Formula; System; Theory; Remark; Increase in resistance-area product over the clean boundary [fΩ m²]; Specific resistance (resistance × area) [fΩ m²]; Mean electron reflection probability [%]; Landauer conductance per unit area [×10¹⁵ S/m²]
Mn replacing Si at a (101) twin boundary in NiSi (MnP-type); solute concentration per unit boundary area: 0.99 nm⁻²; r2SCAN + Landauer transport; "this method missed its lab check on pure metals' clean boundaries; a lower structure may exist; what a magnetic solute adds depends strongly on the functional; may not be converged"; 0.43; 2.10; 56.7; 0.2699
N solute at the Σ9 (114)[1-10] STGB in bcc W; interstitial solute, areal density 1.17 nm⁻²; PBEsol + Landauer transport; "the same calculation in r2SCAN missed its lab check on pure metals' clean boundaries; may not be converged"; 0.030; 1.26; 54.5; 0.4337
N at the Σ17 (410)[001] symmetric tilt grain boundary in fcc Cu; interstitial, 1.26 solute atoms per nm²; LAK + Landauer transport; "the same calculation in r2SCAN missed its lab check on pure metals' clean boundaries; may not be converged"; 0.185; 0.318; 26.5; 0.8331
O at the Σ5 (001) twist grain boundary in fcc Ir; substituting for Ir, 2.71 solute atoms per nm²; LAK + Landauer transport; "the same calculation in r2SCAN missed its lab check on pure metals' clean boundaries; may not be converged"; 0.223; 0.847; 62.8; 0.7415
interstitial B at the Σ3 (112)[1-10] symmetric tilt grain boundary in L12 Al3Sc; solute concentration per unit boundary area: 0.61 nm⁻²; PBEsol + Landauer transport; "the same calculation in r2SCAN missed its lab check on pure metals' clean boundaries; may not be converged"; 0.050; 1.79; 50.3; 0.2808
Zn at the Σ5 twist boundary on the (001) plane of bcc Mo; solute in place of Mo, solute density per area 2.01 nm⁻²; r2SCAN + Landauer transport; "this method missed its lab check on pure metals' clean boundaries; may not be converged"; 0.060; 1.18; 59.3; 0.5023
Mg impurity at the hcp Ru (10-13)[1-210] symmetric tilt GB; solute in place of Ru, solute density per area 4.5 nm⁻²; LAK + Landauer transport; "the same calculation in r2SCAN missed its lab check on pure metals' clean boundaries; may not be converged"; 0.348; 0.666; 54.0; 0.8106